Cu7 K2 S6 Zn1 [Cmm2], (011)-oriented surface by the study of adsorption in HSE06 (starting from r2SCAN's structures) (remark: on one of two sides that nearly tie) -> HSE06 adsorption energy of CH3 0.66 eV, HSE06 adsorption energy of H relative to that of CH3 -1.08 eV